First-principles data

ordered InAs0.25P0.75 (space group Amm2) by r²SCAN+rVV10 -> calculated Kane energy at the minimum direct band gap 13.01 eV
CsCl-type quicklime by HSE06 -> calculated Eg (direct) 4.82 eV [experiment: CaO (NaCl structure, Fm-3m): smallest direct gap 6.88 eV (2 K, at X)]
BeGeP2 (space group I-42d) by r²SCAN -> lattice thermal conductivity along the most conductive direction at 300 K (BTE, r2SCAN) 69.99 W/(m·K)
FeB-type hafnium monoboride (space group Pnma) by r²SCAN -> lowest optical phonon frequency ω_opt(Γ) 129 cm^-1, highest zone-centre vibrational wavenumber excluding the longitudinal-optical (LO) shift 645 cm^-1
Ti3GaN (space group Pm-3m) by r²SCAN, with independent particles -> thin-film extinction coefficient (k) at λ = 365 nm 2.82, optical constant n of the film at a wavelength of 365 nm 2.10
Cd3Se2S (space group Cmc21) by r²SCAN+rVV10 -> E_form -0.74 eV per atom
YZr2N3 (space group I4/mmm) by isotropic Eliashberg theory in r²SCAN -> isotropic Eliashberg Tc 8.2 K
Pt3Cd2 (space group I4/mmm) by r²SCAN -> RMS Fermi velocity vF,rms 8.24 10⁵ m/s, plasma frequency for light polarized along a 7.02 eV, b-axis plasma frequency 7.02 eV, ħω_p,c 4.93 eV
NbWNi6 (space group P4/mmm) by r²SCAN -> RMS Fermi velocity vF,rms 4.02 10⁵ m/s, plasma frequency for light polarized along a 4.66 eV, b-axis plasma frequency 4.66 eV, ħω_p,c 2.77 eV
Ca5Au2 (space group C2/c) by r²SCAN+rVV10, from the optical spectrum -> free-carrier plasma frequency ωp 2.95 eV
Ag2NiMnO4 (space group P2/m), (010) surface plane by r²SCAN+U (remark: may be polar) -> surface formation energy 1.20 J m⁻²
Hf2SbO2 (space group I4/mmm) by r²SCAN -> magnetic moment 0.00 μB/atom